DFT results

V₄W₃Mo₄ [I4/mmm, tetragonal] | r2SCAN meta-GGA | shortest V–V distance: 2.65 Å | shortest V–Mo bond length: 2.66 Å | shortest V–W bond length: 2.68 Å | shortest W–Mo bond length: 2.70 Å
Tl2SrPbO6 [R3] | r2SCAN meta-GGA | shortest Pb–O bond length: 2.19 Å | shortest Tl–O bond length: 2.19 Å | shortest Sr–O bond length: 2.42 Å
HfNi2Al5 [I4/mmm] | r2SCAN meta-GGA | shortest Ni–Al bond length: 2.40 Å | shortest Hf–Al bond length: 2.81 Å
bismuth trifluoride [P6₃/mmc, hexagonal] | r2SCAN meta-GGA | shortest Bi–F bond length: 2.35 Å
Ca₂Ir₃ZnAl₄ [P-4m2, tetragonal] | r2SCAN meta-GGA | shortest Ir–Al bond length: 2.50 Å | shortest Zn–Al bond length: 2.51 Å | shortest Ca–Ir bond length: 3.14 Å
CaMg₂Au₄Zn [R-3m, rhombohedral] | r2SCAN meta-GGA | shortest Au–Zn bond length: 2.62 Å | shortest Mg–Au bond length: 2.74 Å | shortest Ca–Au bond length: 3.11 Å
Na₂TlYF₈ [Pmmm, orthorhombic] | r2SCAN meta-GGA | shortest Y–F bond length: 2.27 Å | shortest Tl–F bond length: 2.28 Å | shortest Na–F bond length: 2.37 Å
Ca₃Pd₃Al₈ [C2/m, monoclinic] | r2SCAN meta-GGA | shortest Pd–Al bond length: 2.54 Å | shortest Ca–Al bond length: 2.98 Å
Cs3Pu2Br7 [Cmmm] | r²SCAN+rVV10 | shortest Pu–Br bond length: 2.88 Å | shortest Cs–Br bond length: 3.79 Å
ScHf₂Ir₉ [P4/mmm, tetragonal] | r2SCAN meta-GGA | shortest Hf–Ir bond length: 2.78 Å | shortest Ir–Ir distance: 2.78 Å | shortest Sc–Ir bond length: 2.78 Å
SrY₂S₃ [Immm, orthorhombic] | r2SCAN meta-GGA | shortest Y–S bond length: 2.78 Å | shortest Sr–S bond length: 2.85 Å
Cu2ScTe3 [P21/m] | r²SCAN+rVV10 | shortest Cu–Te bond length: 2.58 Å | shortest Sc–Te bond length: 2.81 Å
Cs₂TlMoCl₆ [Fm-3m, cubic] | r²SCAN+U+rVV10 | shortest Mo–Cl bond length: 2.46 Å | shortest Tl–Cl bond length: 2.97 Å | shortest Cs–Cl bond length: 3.85 Å
hexagonal-diamond germanium | r2SCAN meta-GGA | shortest Ge–Ge distance: 2.45 Å
C₁₅H₁₂Br₂N₂ [P-1, triclinic] | r²SCAN+rVV10 | shortest C–H bond length: 1.08 Å | shortest C–C distance: 1.38 Å | shortest C–N bond length: 1.42 Å | shortest C–Br bond length: 1.90 Å
HfTa2Co9 [R-3m] | r2SCAN meta-GGA | shortest Co–Co distance: 2.36 Å | shortest Hf–Co bond length: 2.74 Å | shortest Ta–Co bond length: 2.74 Å
Na2CuAlP2 [Ibam] | r2SCAN meta-GGA | shortest Al–P bond length: 2.40 Å | shortest Cu–P bond length: 2.48 Å | shortest Na–P bond length: 2.88 Å
Cs₃W₂OCl₁₀ [I4/mmm, tetragonal] | r²SCAN+U+rVV10 | shortest W–O bond length: 1.86 Å | shortest W–Cl bond length: 2.39 Å | shortest Cs–Cl bond length: 3.47 Å
ScMnRh₂ [Fm-3m, cubic] | r2SCAN meta-GGA | shortest Mn–Rh bond length: 2.70 Å | shortest Sc–Rh bond length: 2.70 Å
Li₂Sm₂Ge₃ [Cmcm, orthorhombic] | r2SCAN meta-GGA | shortest Ge–Ge distance: 2.47 Å | shortest Li–Ge bond length: 2.55 Å | shortest Sm–Ge bond length: 3.08 Å
Ge₂IrTe₂Se₂ [C2/m, monoclinic] | r²SCAN+rVV10 | shortest Ge–Ir bond length: 2.45 Å | shortest Ge–Se bond length: 2.47 Å | shortest Ir–Te bond length: 2.64 Å
Sr₃Au₄Sb₂ [C2/m, monoclinic] | r²SCAN+rVV10 | shortest Au–Sb bond length: 2.71 Å | shortest Au–Au distance: 2.72 Å | shortest Sr–Au bond length: 3.38 Å
K2NaScCl6 [P21/c] | r²SCAN+rVV10 | shortest Sc–Cl bond length: 2.48 Å | shortest Na–Cl bond length: 2.71 Å | shortest K–Cl bond length: 3.11 Å
Y₂ZnSe [R-3m, rhombohedral] | r2SCAN meta-GGA | shortest Y–Se bond length: 2.89 Å | shortest Y–Zn bond length: 2.95 Å